Calculations on ZrCu2Ni2Ga (Imm2) (+1% biaxial strain in the (001) plane, other dimensions held) with r2SCAN meta-GGA yield an average distance from each atom to its closest neighbor of 2.531 angstrom, a min. Ga–1NN distance of 2.784 angstrom and a first-shell Ga bond distance (max.) of 3.015 angstrom.
Calculations on trigonal HgAlSI (P3m1, No. 156) with HSE06 hybrid DFT yield a calculated bandgap energy of 1.59 eV.
With DFT-LDA, we obtain for orthorhombic V5Ge (Cmmm, No. 65) a ΔH_f of -0.21 eV/atom.
Calculations on CuPt4 (I4/m) (-1.6% biaxial strain in the (001) plane) with r2SCAN meta-GGA yield a lowest optical phonon frequency at Γ (imaginary shown as negative) of 103.4 cm-1.
Calculations on cubic ScHfIr2 (Fm-3m, No. 225) with SOGGA11 yield a calculated bandgap energy of 0.00 eV.
Calculations on tetragonal In2AlAsSb2 (I-4m2, No. 119) ((001)-plane biaxial strain: +3%) with PET-OMat-S (machine-learned potential) yield a cell volume per atom of 32.9 Å^3/atom.
Calculations on Ba2CuO4 (I4/mmm) with GGA-PBEsol yield a ΔH_f of -1.82 eV/atom.
With BEEF-vdW, we obtain for hexagonal ZrOsGe (P-62m, No. 189) an electronic density of states near the Fermi level (within about 0.2 eV) of 0.467 states/eV per atom.
Calculations on tetragonal Hg4ZnS5 (I-4m2, No. 119) (under uniaxial strain of -0.5% in the [100] direction) with r2SCAN meta-GGA (remark: without LO-TO splitting) yield a highest Γ-point phonon frequency of 284 cm-1.
With GGA-PBEsol, we obtain for orthorhombic Ti2Co2Ag (Immm, No. 71) an electronic density of states near the Fermi level (within about 0.2 eV) of 1.018 states/eV per atom, a degree of spin polarisation around E_F of -8.93 %, a Hill-averaged shear modulus G_H of 31.24 GPa, a Young's modulus (Voigt–Reuss–Hill average) of 88.02 GPa, a maximum local spin moment of 0.367 μB and a Voigt-Reuss-Hill Poisson ratio ν_VRH of 0.409.
With PET-OMAD-S (machine-learned potential), we obtain for WPt2Cu (P4/mmm) (+0.75% biaxial strain in the (100) plane) a lowest optical phonon frequency at Γ (imaginary shown as negative) of 95.23 cm-1.
With MACE-MPA-0+D3(BJ) (machine-learned potential), we obtain for trigonal SrCaNI (P-3m1, No. 164) ((0001)-plane biaxial strain: -1.5%) a strain-induced change in total energy of 4.427 meV atom⁻¹ and a mean in-plane normal stress in the tension-positive convention of -2.002 GPa.
With DFT-LDA, we obtain for TiSe2 (P63mc) (-0.8% biaxial strain in the (0001) plane) an electronic density of states near the Fermi level (within about 0.2 eV) of 0.364 states/eV per atom, a strain-induced change in total energy of 1.274 meV atom⁻¹ and a mean in-plane normal stress in the tension-positive convention of -1.047 GPa.
With r2SCAN meta-GGA, we obtain for trigonal Mg2SeTe (P3m1, No. 156) (external pressure of 6 GPa) an a of 4.235 angstrom, a c-axis lattice parameter of 6.856 angstrom, a calculated density of 3.979 g/cc, an average distance from each atom to its closest neighbor of 2.539 angstrom, a min. Se–1NN distance of 2.487 angstrom and a first-shell Se bond distance (max.) of 2.526 angstrom.
Measurements on BeS (F-43m) find a formation enthalpy of -56 kcal/mol, or -1.21 eV/atom (zincblende, 298.15 K, solution calorimetry). Calculations on zinc-blende BeS with MACE-MPA-0+D3(BJ) (machine-learned potential) yield a ΔH_f of -1.15 eV/atom.
With GFN1-xTB (tight binding), we obtain for orthorhombic Al4P2AsSb (Pmm2, No. 25) a lowest optical phonon frequency at Γ (imaginary shown as negative) of 37.98 cm-1.